Computed values

[r²SCAN+rVV10] CrAlF6 in P-31c, In substituting for Al, 1 in 6: net spin magnetisation per cell = 18 μ_B, largest atomic spin magnetic moment = 2.526 μ_B